[RPBE] ZrSi2 (Cmcm), jump of one host Si atom into a neighboring Si vacancy, 3.48 Å jump with fractional vector -0.5, 0.2, 0, from the 4c Si site whose nearest neighbor is Si at 2.39 Å to the 4c Si site whose nearest neighbor is Si at 2.60 Å (remark: not checked against measurements): energy barrier = 1.08 eV, energy barrier of the reverse jump = 1.48 eV
[HSE06] HfO₂/nitrided SiO₂ bilayer on a (001)-oriented silicon substrate, Si atom (bonded to 4 Si at 2.35 to 2.40 Å; 1.6 Å into the Si from the Si/SiO2 interface at the channel's upper face) in a stack (remark: one small model of the interface): intrinsic-atomic-orbital (IAO) charge of Si (ground state) = -0.15 e
[LAK + a wind-force scattering model] Ru (P63/mmc), jump of one solute Ni atom into a neighboring Ru vacancy, 2.7 Å jump with fractional vector 1, 1, 0 (remark: the same calculation in r2SCAN missed its lab check; its sign is often wrong in transition metals): electron-wind coefficient K, the wind's effective charge times the resistivity (negative if pushed along the electron flow) (current along the jump) = -24 μΩ cm
[r²SCAN + transition-state theory with a kT/h prefactor] missing O atom near the interface of amorphous Al₂O₃ with amorphous InGaZn₄O₇, 2.2 Å into the amorphous InGaZn4O7 from interface 1, total charge +1, reaction: H in the O vacancy → the vacancy + H on a nearby anion (remark: one path at one site in one model; not checked against measurements): log10 of the zero-point-corrected forward rate per second (at 125 °C) = -5.6, log10 of the zero-point-corrected forward rate per second (at 400 °C) = 2.2, log10 of the zero-point-corrected reverse rate per second (at 125 °C) = -4.4, log10 of the zero-point-corrected reverse rate per second (at 400 °C) = 2.9
[PBEsol ΔSCF on r²SCAN+rVV10 geometries] bare Cu(111) slab, surface Cu atom (bonded to 9 Cu, and to Cl of the adsorbate; 0.1 Å above the adsorbate-free surface's top heavy atom) beside intact adsorbed SiMe3Cl, coverage 1.14 × 10¹⁴ cm⁻² (remark: its lab check passed, but had no case like this): core-level Cu 2p3/2 binding energy (from the Fermi level, calibrated to one measured line) = 932.54 eV, core-level Cu 2p3/2 binding-energy shift (relative to the substrate's own line) = -0.27 eV
[r2SCAN] InGaZnO₄ in the amorphous phase, O atom (bonded to 1 In, 1 Ga and 1 Zn at 1.78 to 2.07 Å), melt-quench model no. 1, without defects (remark: such values missed their lab check; a learned potential made the glass): quadrupole coupling C_Q of ¹⁷O = 5.08 MHz, field-gradient asymmetry η = 0.75
[HISS] zinc-blende SiGe, (Ga(Si)–V(Si)) defect complex, ordered compound, not a random alloy, M_tot(q = -1) = 0 μB, M_tot(q = -2) = 1 μB (remark: the same atoms are lower as another defect; the spin is unsure; a lower electronic state was found; the pair isn't bound at some charges; such barriers missed their lab check, and real ones can be far lower): Marcus capture barrier (electron capture at charge -1) = 0.25 eV, Marcus capture barrier (hole capture at charge -2) = 0.91 eV
[transition-state theory on rev-vdW-DF2//r²SCAN+rVV10] SiOCH, modeled as methylated amorphous SiO₂ with 2.8 Si-CH₃ and 1.4 OH per nm², tricarbonyl(trimethylenemethane)ruthenium adsorbed on a full inhibitor layer of butylphosphonic acid (bound by BuPO3H2 + OH* → PC4H10O3* + H2O; 0.7 per nm²), 10 Pa gas pressure, 1.45 nm² cell (remark: not checked against measurements; one patch of a glass that a learned potential made; the slab may have a lower form; with estimated vibrations): log10 of the equilibrium fractional coverage by the intact molecule, ignoring reactions (250 °C) = -9.5
[r²SCAN+rVV10] amorphous HfO₂ with 6.7 F/nm², ligand transfer F* + Hhfac → hfac* + HF, which hands hfac to a top Hf atom (originally bonded to 5 F and 1 O), cell area 1.19 nm² (remark: one patch of a glass that a learned potential made; the surface is metastable, as it has a lower form): O-Hf distance at the transition state (a bond that the reaction forms) = 2.20 Å, H-F distance at the transition state (a bond that the reaction forms) = 0.99 Å, H-O distance at the transition state (a bond that the reaction breaks) = 1.44 Å, F-Hf distance at the transition state (a bond that the reaction breaks) = 2.22 Å, lower bound on the transition state's imaginary frequency = 65 cm-1
[ωB97X-D3(BJ)] gaseous [(TaF5)2]⁺, doublet, cation of: tantalum pentafluoride dimer: zero-point energy = 0.649 eV
[r²SCAN+rVV10 on r²SCAN geometries] interstitial metal impurity, La, in hydrogenated amorphous Si with 10 at.% H, q = +1, E_F = E_g/2 above the VBM, average of the lowest-energy sites of all cells (remark: not checked against measurements; a learned potential made the glass; the glass settled further in some cells): solution energy (against bulk La) = -2.23 eV, solution energy (against a free La atom) = -6.44 eV
[RPBE//r²SCAN+rVV10] clean Si(001)-2×1, reaction SbH3(g) → SbH2* + H* (dissociative adsorption) at the two atoms of one dimer (bare Si and bare Si), 2.36 nm² cell (remark: r2SCAN+rVV10 missed its lab check on barriers; a lower path may exist): activation barrier (from the adsorbed state) = 0.46 eV, transition-state energy (relative to the separated reactants) = 0.10 eV, reverse barrier = 2.07 eV
[LDA] rock-salt MgO with 1 Be for Mg in 16 formula units, (001) film clamped to the lattice of NbN, space group Cm, pseudocubic axes a ≤ b (remark: the same calculation in PBEsol on the r2SCAN+rVV10 structure missed its lab check): optical permittivity along a = 3.25, optical permittivity along b = 3.25, optical permittivity along c = 3.10
[r²SCAN+rVV10] (3-aminopropyl)triethoxysilane adsorbed on TiN(111), with a full layer of NH in the places of the next N, 0.68 intact molecules per nm² (remark: an idealized termination): net Bader charge on the adsorbate = -0.01 e, work function change on adsorption = -0.18 eV
[ωB97M-V//ωB97X-D3(BJ)] gaseous IrH⁺, cation of: iridium monohydride: ground-state spin multiplicity = 4
[HSE06 ΔSCF on r²SCAN+rVV10 geometries] bare α-Al₂O₃ (0001) substrate, C atom (in CH3Ga; bonded to 3 H and Ga) of reacted GaMe3 (split into CH3Ga (on O) and 2 × CH3 (on Al)), coverage 0.73 × 10¹⁴ cm⁻² (remark: its lab check passed, but had no case like this; other products may be lower): core-level C 1s binding energy (from the vacuum level of the adsorbate-free surface, calibrated to one measured line) = 289.12 eV
[HSE06 on r²SCAN geometries] a-In-Zn-O (cation ratio In:Zn = 1:1), O atom (neighbours Zn at 2.06 Å (which has 4 O), Zn at 2.15 Å (5 O), In at 2.18 Å (6 O), In at 2.28 Å (5 O); 2.84 Å from the defect) at an O vacancy (charge +1; the missing O was bonded to 2 In and 1 Zn; nearest metals In at 1.9 Å, In at 2.0 Å, Zn at 2.1 Å, Zn at 3.4 Å and Zn at 3.4 Å) (remark: not checked against measurements; a learned potential made the glass; it may ionize in a larger cell; this form is never the stable one in HSE06): isotropic ¹⁷O hyperfine coupling = -79.0 MHz, principal ¹⁷O hyperfine value (smallest in size) = -66.0 MHz, principal ¹⁷O hyperfine value (middle in size) = -67.0 MHz, principal ¹⁷O hyperfine value (largest in size) = -105 MHz
[HSE06 on r²SCAN geometries] amorphous oxide with a metal composition of In:Ga:Zn = 5:1:6, O atom (bonded to 2 In and 1 Zn; 3.11 Å from the defect) at an O vacancy (charge +2; the missing O was bonded to 4 In; nearest metals In at 1.7 Å, In at 2.1 Å, In at 2.3 Å, In at 2.5 Å and Zn at 3.2 Å) (remark: such values missed their lab check; a learned potential made the glass; includes a lasting rearrangement of the glass): quadrupole coupling C_Q of ¹⁷O = 3.09 MHz
[optB88-vdW//rev-vdW-DF2] Ni/Si-terminated NiSi(111) with adsorbed CHCCH (remark: the same calculation in rev-vdW-DF2 missed its lab check): formation energy (against CH4(g) and H2(g)) = 3.29 eV
[LAK with a full core hole on r²SCAN geometries] amorphous oxide with a metal composition of In:Ga:Zn = 1:1:4, O atom (neighbours Zn at 1.98 Å (which has 4 O), Zn at 1.98 Å (4 O), Zn at 2.04 Å (5 O), In at 2.27 Å (6 O)), pristine, quenched model 4, 1 eV broadening, energies calibrated against the measured ZnO peak (remark: such values missed their lab check; a learned potential made the glass): onset of the O K-edge absorption (where the cross-section reaches 0.25 Mb) = 531.68 eV, centroid of the O K-edge absorption (over 528 to 548 eV) = 538.42 eV, peak energy of the O K-edge absorption (1st of 3 peaks) = 534.2 eV, peak energy of the O K-edge absorption (2nd of 3 peaks) = 538.0 eV, peak energy of the O K-edge absorption (3rd of 3 peaks) = 541.2 eV
[r²SCAN ΔSCF] bixbyite In2O3 (Ia-3), F on O's site next to Zn on In's site, charge 0, on the In site with 6 O at 2.13 to 2.23 Å, atom: O with 1 Zn at 2.04 Å and 3 In at 2.16 to 2.20 Å, 2.0 Å from the defect (remark: such values missed their lab check): core-level O 1s binding-energy shift (relative to the perfect crystal) = -0.29 eV, initial-state part of the O 1s shift (relative to the perfect crystal) = -0.28 eV, final-state (screening) part of the O 1s shift (relative to the perfect crystal) = -0.01 eV
[scalar-relativistic r²SCAN] He + Re system (two neutral atoms in free space), lowest state found, E(AB) − E(A) − E(B) (remark: not checked against measurements): interaction energy (0.35 Å apart) = 681.6 eV, interaction energy (0.4 Å apart) = 482.2 eV, interaction energy (0.45 Å apart) = 347.8 eV, interaction energy (0.5 Å apart) = 254.9 eV
[LAK on r²SCAN geometries] amorphous oxide with a metal composition of In:Ga:Zn = 1:2:1, O atom (bonded to 1 In, 1 Ga and 2 Zn at 1.88 to 2.39 Å), melt-quench model no. 2, without defects (remark: such values missed their lab check; a learned potential made the glass; the sign means little, as η is near 1): quadrupole coupling C_Q of ¹⁷O = -2.00 MHz
[r2SCAN] substitutional N on the O site in amorphous Ga-Zn-O (Ga:Zn = 1:5), O site originally coordinated by two Zn (1.88, 1.90 Å) and one Ga (1.98 Å), Fermi level at the CBM, referenced to ½N₂ and ½O₂ (remark: a learned potential made the glass; not checked against measurements, and a related check on crystals missed; one site in one model; includes a lasting rearrangement of the glass): formation energy (charge +1) = 4.89 eV, formation energy (charge -1) = 4.09 eV
[PBEsol on r²SCAN geometries] titanium trialuminide (TiAl₃) (No. 139), Fe in solid solution, element-rich limits at μ_i = μ_i(pure element) or where a vacancy formation energy reaches zero, other compounds neglected (remark: the same calculation in r2SCAN missed its lab check; this route is in doubt): equilibrium activation energy of diffusion by Al vacancies, from its most stable site (Ti-rich) = 2.65 eV, equilibrium activation energy of diffusion by Al vacancies, from its most stable site (Al-rich) = 4.83 eV
[LDA on r²SCAN+rVV10 geometries] TiB₂(0001)/w-GaN(0001)/TiB₂(0001) junction in short circuit with Ti termination of both electrodes, monodomain ferroelectric 8 cation layers thick, AlB₂-type TiB₂ constrained to its in-plane lattice, abrupt interfaces (remark: not checked against measurements; the electrode is strained by up to 5.2%; carriers spilled into the film in r2SCAN+rVV10, so barriers and fields reflect a pinned band edge, not the interface): out-of-plane electric field in the film (negative if it opposes the polarization) = 4.6 MV/cm
[rev-vdW-DF2//r²SCAN+rVV10] W(110) (clean surface), reaction HfCp(NMe2)3 → C11H22HfN3* + H* (by C-H scission; HfCp(NMe2)3 = (cyclopentadienyl)tris(dimethylamido)hafnium) at a full inhibitor layer of methanesulfonic acid (bound by MeSO3H → CH3SO3* + ½ H2; 6.1 per nm²), less one molecule per cell,, supercell area of 1.48 nm² (remark: not checked against measurements; the inhibitors move aside, over an unknown barrier): reaction energy (from the separated reactants to the adsorbed products) = 1.56 eV
[PBE0-D3(BJ)//ωB97X-D3(BJ)] unimolecular decomposition of SbHCl(g) to SbCl(g) and H(g) (remark: not checked against measurements): bond dissociation energy at 0 K = 2.45 eV
[r2SCAN] germanium monotelluride (GeTe) (No. 160), polar rhombohedral structure, in tension along [0001], other stresses relaxed: strain energy (at 8.8% tensile strain) = 11.2 meV/atom, strain energy (at 10% tensile strain) = 13.7 meV/atom, strain energy (at 11% tensile strain) = 15.7 meV/atom, strain energy (at 12.5% tensile strain) = 18.8 meV/atom, strain energy (at 15% tensile strain) = 23.8 meV/atom
[HSE06] W on In's site near the interface of amorphous HfO2 on amorphous In3GaZn2O8, 1.3 Å into the amorphous In3GaZn2O8 from interface 1 (remark: one site in one model; shallow levels aren't counted; includes a wider rearrangement of the stack): stable charge across the gap of amorphous In3GaZn2O8 = 3 e
[HSE06 on r²SCAN geometries] C (Fd-3m), O on C's site at the 90° Shockley partial, Burgers vector 1/6⟨112⟩, line along ⟨110⟩, glide plane (111), core structure: glide set, with the double-period reconstruction, one defect per 10.1 Å of line (remark: not checked against measurements): most stable charge state (at the core, Fermi level at mid-gap) = 0.00 e, most stable charge state (in the bulk, Fermi level at mid-gap) = 0.00 e, transition level above the bulk valence band (+1/0, at the core) = 1.18 eV, transition level above the bulk valence band (0/-1, at the core) = 3.13 eV, transition level above the bulk valence band (+2/+1, in the bulk) = 0.30 eV, transition level above the bulk valence band (+1/0, in the bulk) = 2.06 eV
[HSE06 ΔSCF] HfO₂/GaAs(110) stack, Hf atom (bonded to 6 O at 2.03 to 2.13 Å; 4.1 Å into the amorphous HfO2 from the interface) in a stack (remark: atoms' shifts narrowly missed their lab check; one small model of the interface; the frozen core made Hf's shifts 21% too large in test molecules): core-level Hf 4f binding-energy shift (relative to the mean line inside the amorphous HfO2) = -0.31 eV